crystal; space group; case; method; remark; result
TaW6Al intermetallic; P4/mmm; -; HSE06; -; electronic DOS in a window of about ±0.4 eV centered on the Fermi energy 0.552 states/eV per atom
Sc3Rh4Ga intermetallic; R-3m; neutral missing Ga atom, 32-atom cell; r²SCAN+SOC; -; electronic DOS in a window of about ±0.4 eV centered on the Fermi energy 0.306 states/eV per atom
Fe6NiGaN2; Fm-3m; -; LDA; -; "electronic DOS in a window of about ±0.4 eV centered on the Fermi energy 1.096 states/eV per atom; spin polarisation near the Fermi level -6.68 %; maximum atom-resolved spin moment 1.060 μB"
TiCuAl6 intermetallic; Cmmm; -; LDA; -; electronic DOS in a window of about ±0.4 eV centered on the Fermi energy 0.366 states/eV per atom
D019 WIr3; P63/mmc; Rh incorporated on the W sublattice, 1 in 6; r²SCAN+SOC; -; electronic DOS in a window of about ±0.4 eV centered on the Fermi energy 0.696 states/eV per atom
Zr4SnC2Se; P-6m2; -; BLYP; doubtful; electronic DOS in a window of about ±0.4 eV centered on the Fermi energy 0.310 states/eV per atom
magnesium nickel silicide (MgNiSi); I4/mmm; neutral missing Ni atom, 30-atom cell; r2SCAN; -; electronic DOS in a window of about ±0.4 eV centered on the Fermi energy 0.434 states/eV per atom
Ni6BSi2; P31m; -; HSE06; -; electronic DOS in a window of about ±0.4 eV centered on the Fermi energy 0.296 states/eV per atom